Computed values

| Crystal | Space group | Case | Method | Result |
|---|---|---|---|---|
| hexagonal Hf₆HgBi₂ | P6̄2m, hexagonal | - | LDA | DOS within ~0.4 eV of E_F 0.586 states/eV per atom |
| orthorhombic Y₃VO₇ | C222₁, orthorhombic | neutral O vacancy (site 1 of 5), 44-atom supercell, referenced to the pure elements | GGA-PBEsol | formation enthalpy 5.5 eV |
| Cs2CrHg2Br4 | I4/mmm | - | GGA-PBEsol | highest spin moment of any atom 3.460 μB |
| trigonal NaGeBiTe₃ | P3m1, trigonal | (112̄0) surface, d_slab = 4.3 Å | HISS | calculated E_g^dir 2.156 eV |
| monoclinic Y₄RhNi | C2/c, monoclinic | (001) surface, d_slab = 10.1 Å | PET-MAD-S 1.6 (machine-learned potential) | surface energy γ 1.1 J m-2 |
| tetragonal Sr₂AuSb | P4/mmm, tetragonal | neutral Sr vacancy, 32-atom supercell, referenced to the pure elements | r²SCAN | formation enthalpy 2.6 eV |
| tetragonal RbAlO₂ (rubidium aluminate) | I4̄2d, tetragonal | (110) surface, d_slab = 11.9 Å | r²SCAN+D3(BJ)-ATM | surface energy γ 1.4 J m-2 |
| trigonal Ba₃As₂S₈ | P3̄m1, trigonal | - | PBE0-1/3 | strong-absorption onset (α = 10 μm⁻¹) 5.116 eV; reflectivity R(λ = 589 nm) 13.52 %; n(589 nm) 2.163; Im(ñ) at 589 nm 0.000; n(193 nm) 2.896; Im(ñ) at 193 nm 0.845 |